diamond cubic Si, interstitial Mg, defect charge +2, local symmetry Td
functional: HSE06 at r²SCAN's lattice
mean distance from Mg to 4 Si neighbours (for the defect's Mg, 64-site cell, one k-point): 2.499 Å